First-principles data

a shorted capacitor of wurtzite Al0.67Sc0.33N (0001) between Ti-ended TiN(111) electrodes (8 cation planes thick, ordered alloy with zigzag chains of the rarer cation, rock-salt TiN strained to fit the film, abrupt single-domain model, polarized from bottom to top, with one added N atom in the layer of cation plane 6 from the bottom, one per 55 Å², neutral cell) was studied in RPBE on r2SCAN+rVV10 geometries (remark: not checked against measurements; the electrode is strained by up to 5.6%), where its uncorrected E_form of the added N (reference N₂, 0 K) equals 3.27 eV.